{"compound": "CsO3", "space_group": "P21, no. 4", "method": "r2SCAN+rVV10", "cell volume per atom [Å^3/atom]": 18.8}
{"compound": "InGa2P2Sb", "space_group": "Imm2, no. 44", "system": "uniaxial strain ∥ [010]: -2.25%", "method": "HSE06", "a-axis lattice constant [Å]": 4.095, "b lattice parameter [Å]": 4.037, "lattice parameter c [Å]": 17.75, "ρ_calc [g/cm³]": 4.957, "mean nearest-neighbour distance [Å]": 2.463, "shortest Ga–neighbor distance in the first coordination shell [Å]": 2.409}
{"compound": "body-centered tetragonal In", "system": "+2% uniaxial deformation along [001], cell otherwise fixed", "method": "PBEsol+D3(BJ)", "ρλ perpendicular to the c-axis [10⁻¹⁶ Ω m²]": 7.363, "(ρλ)_c [10⁻¹⁶ Ω m²]": 6.698}
{"compound": "C15 Laves phase TaV2", "system": "biaxial ε∥ = -0.8%, (111) plane", "method": "PET-MAD-S 1.6 (machine-learned potential)", "remark": "without LO-TO splitting", "highest Γ-point phonon frequency [1/cm]": 330}
{"compound": "Mg2ZrCu", "space_group": "P4/mmm, no. 123", "method": "HSE06", "calculated band-gap energy [eV]": 0.00}
{"compound": "Al2Sc3N5", "space_group": "C2/m, no. 12", "method": "PBEsol", "remark": "without LO-TO splitting", "highest Γ-point phonon frequency [1/cm]": 718}
{"compound": "tetragonal CHN", "system": "at 1.5 gigapascals", "method": "HSE06+D3", "cell volume per atom [Å^3/atom]": 11.8}
{"compound": "CuAu2AsTe4", "space_group": "I-42m, no. 121", "method": "PBEsol", "density of states N(E) averaged over approximately EF ± 0.2 eV [states/eV per atom]": 0.471, "Voigt–Reuss–Hill shear modulus [GPa]": 13.09, "Young's modulus (Voigt–Reuss–Hill average) [GPa]": 36.62, "elastic stiffness coefficient c11 [GPa]": 72.60, "elastic stiffness coefficient c12 [GPa]": 53.39, "elastic stiffness coefficient c13 [GPa]": 55.64}
{"compound": "AlBN2", "space_group": "Pmc21, no. 26", "method": "GLLB-SC", "calculated band-gap energy [eV]": 6.84}
{"compound": "TaNbCu3Al3", "space_group": "P4mm, no. 99", "system": "biaxial ε∥ = +3%, (001) plane", "method": "mBEEF", "cell volume per atom [Å^3/atom]": 14.8}
{"compound": "ZrTi3Si4", "space_group": "Cm, no. 8", "system": "uniaxial strain ∥ [100]: +2%", "method": "PBEsol", "cell volume per atom [Å^3/atom]": 15.4}
{"compound": "Rb4Na2PAs", "space_group": "P-6m2, no. 187", "method": "PBEsol", "remark": "without LO-TO splitting", "highest Γ-point phonon frequency [1/cm]": 157}